## cinnabar-type HgSe
PBEsol, with HSE06's band energies results
ab-plane hole mobility μ_h for tetragonal, trigonal or hexagonal symmetry: 10 cm2/V·s